{"compound": "Hf₃S₂Se₂Te₂", "space_group": "P3m1", "method": "HSE06+D3(BJ)", "theoretical bandgap [eV]": 0.00}
{"compound": "LuCu₄In", "space_group": "F4̄3m", "system": "(001)-plane biaxial strain: +3.6%", "method": "rev-vdW-DF2", "theoretical bandgap [eV]": 0.00}
{"compound": "TaGaB", "space_group": "P2₁/m", "method": "SCAN", "theoretical bandgap [eV]": 0.00}
{"compound": "Zr₂Ni₂Sn", "space_group": "Cmmm", "system": "(010)-plane biaxial strain: +1.5%", "method": "r2SCAN", "theoretical bandgap [eV]": 0.00}
{"compound": "Sn₃PtS₇Te", "space_group": "R3m", "method": "PBEsol", "theoretical bandgap [eV]": 0.32}
{"compound": "AgSnGaF₆", "space_group": "P3", "method": "RS-DDH", "theoretical bandgap [eV]": 6.36}
{"compound": "Pt₂SSe₂Te", "space_group": "P3m1", "method": "HSEsol", "theoretical bandgap [eV]": 0.00}
{"compound": "Y₄PAsBi₂", "space_group": "P2/m", "method": "vdW-DF-cx", "theoretical bandgap [eV]": 0.00}